First-principles data

When SnZrO3 [R-3] is calculated with G₀W₀@r2SCAN (with r2SCAN's spin-orbit coupling added), the calculated minimum direct band gap (G0W0+SOC) is 4.87 eV and the calculated minimum direct gap minus fundamental gap from G0W0 with spin-orbit coupling is 0.99 eV. When BeGeAsP [Cc] is calculated with G₀W₀@r2SCAN (with r2SCAN's spin-orbit coupling added), the calculated minimum direct band gap (G0W0+SOC) is 1.88 eV and the calculated minimum direct gap minus fundamental gap from G0W0 with spin-orbit coupling is 0.34 eV. When wurtsalt ZrZnN2 [P3m1] is calculated with G₀W₀@r2SCAN (with r2SCAN's spin-orbit coupling added), the calculated minimum direct band gap (G0W0+SOC) is 3.82 eV and the calculated minimum direct gap minus fundamental gap from G0W0 with spin-orbit coupling is 0.69 eV. We ran G₀W₀@r2SCAN (with r2SCAN's spin-orbit coupling added) on AlGaN2 [P3m1] and found that its calculated minimum direct band gap (G0W0+SOC) is 4.72 eV and its calculated minimum direct gap minus fundamental gap from G0W0 with spin-orbit coupling is 0.00 eV.